DFT results

With r²SCAN on r²SCAN+rVV10 geometries, we obtain for a surface Ti atom (bonded to 4 O and Cl, and to F of the adsorbate; 2.6 Å below the adsorbate-free surface's top heavy atom) beside reacted F2 (split into 2 × F (on Ti)) on chlorinated rutile TiO2(110), with 2.6 terminal Cl and 2.6 bridging Cl per nm² (coverage = 0.87/nm2) (remark: other products may be lower; less sure, as electrons probably drifted into a level that the hole pulls down) a Bader charge of Ti (with the core hole, counting its charge) of 2.08 e.